Crystal	Symmetry	System	Method	Computed band-gap energy [eV]
Mg3NiIn3Ge2 (magnesium nickel indium germanide)	P-62m	(10-10) facet, 6.3 Å thin film	HSE06	0.0
InGaBi2	C2/m	(110) surface, 8.5 Å film	HSE06	0.0
ordered Sr0.5Ca2.5Mg2	P4/mmm	(110) facet, 11.1 Å thin film	PBEsol	0.0
FrNaH2 (francium sodium hydride)	P4/nmm	(100) facet, 13.5 Å thin film	HSE06	3.3